Computed values

Formula & Case & Theory & Remark & Result \\
\hline
β-Si$_{3}$N$_{4}$(0001) surface terminated with 6.0 NH$_{2}$ and 6.0 NH per nm² & band of the N-H stretch of weakly hydrogen-bonded NH bonded to two Si (one mode per cell) at the reacting site after the step N-H* + SiCl4 → N-SiCl3* + HCl, in-plane cell area of 1.5 nm² & r2SCAN+rVV10 & not checked against measurements; the product may have lower forms & IR band intensity per simulation cell (electric field along the surface normal) 11 km/mol \\
α-cristobalite SiO2(101) with 4.9 single silanols per nm² & band of the Mo-O stretch of OH bonded to Mo (mixed with the torsion of OH bonded to Mo; 2 modes per cell) at the reacting site after the step O-MoOCl3* + H2O → O-MoOCl2(OH)* + HCl (earlier: MoOCl4 binds at O-H and loses Cl as HCl), 1.6 nm² cell & rev-vdW-DF2 & not checked against measurements; the product may have lower forms; less sure, as it couples to atoms that were held & IR band intensity per simulation cell (electric field along the surface normal) 9.7 km/mol \\
amorphous InGaZnO$_{4}$ surface with 6.9 OH groups per nm² & band of the bend of OH bonded to two Zn (mixed with the twist of SiH2 bonded to two O; torsion of OH bonded to Si; the higher in wavenumber of 2 such; one mode per cell) at the reacting site after the step O-SiH2(NEt2)* + H2O → O-SiH2(OH)* + HNEt2 (earlier: SiH2(NEt2)2 binds at O-H and loses NEt2 as HNEt2), in-plane cell area of 1.2 nm² & GGA-PBEsol & not checked against measurements; one small patch, and a learned potential made the glass; the product may have lower forms; rough, from few k-points & in-plane infrared intensity I$_{x}$ + I$_{y}$ per cell 380 km/mol \\
4H-SiC(0001), with one OH on each top Si atom & band of the antisymmetric C-H stretch of CH3 bonded to N (the lower in wavenumber of 2 such; 7 modes per cell) at the reacting site after the step O-H* + Hf(NMe2)4 → O-Hf(NMe2)3* + HNMe2, 1.0 nm² cell & r2SCAN+rVV10 & not checked against measurements; an idealized termination; the product may have lower forms & IR band intensity per simulation cell (electric field along the surface normal) 110 km/mol \\
uncovered (110) face of tungsten & band of the W-O stretch of O bonded to C and W (mixed with the symmetric W-C stretch of C bonded to Mo, O and three W; 2 modes per cell) at the reacting site after the step Mo(CO)6 → Mo(CO)5* + CO*, in-plane cell area of 1.1 nm² & rev-vdW-DF2 & not checked against measurements; the product may have lower forms & IR band intensity per simulation cell (electric field along the surface normal) 0.2 km/mol \\
uncovered (0001) face of ruthenium & band of the rock of CH3 bonded to C (mixed with the twist of CH2 bonded to C and Zn; the highest in wavenumber of 4 such; one mode per cell) at the reacting site before the step ZnEt* → Zn* + Et* (earlier: ZnEt2 dissociates at its bond to Et), in-plane cell area of 1.0 nm² & GGA-PBEsol & not checked against measurements & IR band intensity per simulation cell (electric field along the surface normal) 0.0 km/mol \\
bare Rh(111) & band of the umbrella of CH3 bonded to three Rh (one mode per cell) at the reacting site after the step InMe3 → InMe2* + Me*, 1.0 nm² cell & r2SCAN+rVV10 & not checked against measurements; the product may have lower forms & IR band intensity per simulation cell (electric field along the surface normal) 7.1 km/mol \\
iridium(111) carrying a quarter monolayer of oxygen in fcc hollows, (2×2) & band of the Ru-C stretch of CH bonded to two C and Ru (mixed with the skeletal bend at C bonded to three C and Ru; skeletal bend at CH bonded to two C and Ru; 5 modes per cell) at the reacting site after the step Ru(EtCp)2 → C14H17Ru* + H* (Ru(EtCp)2 dissociates at a C-H bond of an ethyl's CH3), in-plane cell area of 1.0 nm² & r2SCAN+rVV10 & not checked against measurements; the product may have lower forms & IR band intensity per simulation cell (electric field along the surface normal) 8.0 km/mol \\